Simulation summary

According to r2SCAN+rVV10, IrF4 (P2_1/c, no. 14) has an energy above hull (E_hull) of 32 meV atom⁻¹, a cohesive energy Ec of 3.79 eV atom⁻¹, a mass density of 7.42 g cm⁻³, a formation energy with SOC of -1.592 eV atom⁻¹ and a cohesive energy with SOC of 3.67 eV atom⁻¹.